4H-SiC, Fe substitutional on Si (FeSi), polytype: 4H, charge: -2, electron spin: 2, site: hexagonal Si, symmetry: ~Cs by DD-PBE0 on HSE06 geometries (remark: sensitive to the k-mesh) -> net spin on all the C atoms 0.39 electrons, net spin on all the Fe atoms 3.36 electrons, net spin on all the Si atoms 0.25 electrons